When MgZn5 (space group P-6m2, hexagonal) (with the lattice vectors of MgAl5) is calculated with DFT-HSE06, the computed bandgap is 0.00 eV. When unstrained MgZn5 (phase not stated) is measured, the band gap is 0 eV (metallic, no gap). We ran DFT-HSE06 on Yb6NbO12 (space group R-3) and found that its computed bandgap is 0.00 eV. We ran DFT-PBEsol on Zr5TaC2N4 (space group P-6m2, hexagonal) and found that its computed bandgap is 0.00 eV. We ran DFT-HSE06 on AgPtCuAl (space group Pmmm, orthorhombic) and found that its computed bandgap is 0.00 eV.